Computed values

| Crystal | Space group | Method | Theoretical E_g [eV] |
|---|---|---|---|
| CaCu6Si2 | P4/mmm | DFT-HSE06 | 0.00 |